Formula & Symmetry & Case & Theory & Ideal tensile strength [GPa] & Tensile strain at the peak stress [%] \\
\hline
BiCu2O4 & I4_1/a & along: 6 3 1 & r2SCAN+U+rVV10 & 8.5 & 12 \\